Computed values

zinc blende AlP in No. 216, (110) surface plane, 15.6-Å-thick slab
functional: HSE06@PBE
electron affinity: 4.21 eV

CdGeP$_2$ chalcopyrite
functional: HSE06@PBE
calculated band gap: 1.56 eV
experiment: band gap = 1.8 eV

AlB$_3$N$_4$ in No. 115, Hg at the B position (Hg$_{\mathrm{B}}$) (site 2 of 2), 16.7% Hg doping
functional: GGA-PBE
remark: doubtful: the moment doesn't fit the electron count, so bands are partly filled on this k-mesh
net spin moment of the cell: 0.527 μB
largest spin moment on one atom: 0.084 μB

In$_2$GeSiO$_7$ in No. 8, neutral H interstitial defect (H$_{\mathrm{i}}$), 33-atom supercell, elemental reference states
functional: PBE+D3(BJ)
remark: doubtful: it includes the strain energy of another functional's geometry
formation energy: 0.44 eV